| formula | symmetry | system | method | result |
|---|---|---|---|---|
| SnMn6GeC2 | P4/mmm | -4.5% biaxial strain parallel to (001) | GGA-PBEsol | electronic density of states near the Fermi level (within about 0.2 eV) 0.684 states/eV per atom; spin polarization near the Fermi level -35.61 %; largest atomic spin magnetic moment 1.101 μB; strain energy Es 88.98 meV/atom; ⟨σ∥⟩ (tension positive) -31.81 GPa |
| BiGaZr2 | Amm2 | +4.5% shear deformation between [001] and [010] | r2SCAN meta-GGA | electronic density of states near the Fermi level (within about 0.2 eV) 0.322 states/eV per atom; average electron speed at the Fermi level 3.737 10⁵ m/s |
| SnZrSe4 | Cmmm | - | DFT-LDA | electronic density of states near the Fermi level (within about 0.2 eV) 0.239 states/eV per atom |
| Sn4AgAu2Co | P2/m | - | r2SCAN meta-GGA | electronic density of states near the Fermi level (within about 0.2 eV) 0.389 states/eV per atom; spin polarization near the Fermi level -13.00 %; largest atomic spin magnetic moment 0.853 μB |